Computed values

compound & symmetry & functional & result \\
\hline
NbZrCN & #123 & rev-vdW-DF2 & elastic constant C13 100.4 GPa; elastic constant C33 664.7 GPa; elastic constant C44 152.1 GPa; Poisson's ratio (Hill average) 0.228; longitudinal speed of sound in a polycrystal 8.303 km/s; transverse speed of sound in a polycrystal 4.926 km/s \\
GaBAsSb & #160 & GGA-PBE & elastic constant C13 27.79 GPa; elastic constant C33 175.5 GPa; elastic constant C44 46.90 GPa; Poisson's ratio (Hill average) 0.201; Vickers hardness (empirical estimate) 8.358 GPa; longitudinal speed of sound in a polycrystal 5.205 km/s \\
Al₅GaN₆ & #146 & GGA-PBE & elastic constant C13 93.57 GPa; elastic constant C33 362.9 GPa; elastic constant C44 106.6 GPa; Poisson's ratio (Hill average) 0.243; Vickers hardness (empirical estimate) 17.84 GPa; longitudinal speed of sound in a polycrystal 9.712 km/s \\
AlInMgO₄ & #160 & r²SCAN & elastic constant C13 119.9 GPa; elastic constant C33 280.8 GPa; elastic constant C44 78.39 GPa; Poisson's ratio (Hill average) 0.316; longitudinal speed of sound in a polycrystal 7.465 km/s; transverse speed of sound in a polycrystal 3.875 km/s \\